HfTa2NbC4 (Cm), -0.75% biaxial strain in the (001) plane
functional: DFT (r2SCAN)
near-Fermi-level density of states (DOS, window half-width ≈ 0.2 eV): 0.289 states/eV per atom
elastic strain energy: 2.918 meV atom⁻¹
average in-plane stress (tensile positive): -5.390 GPa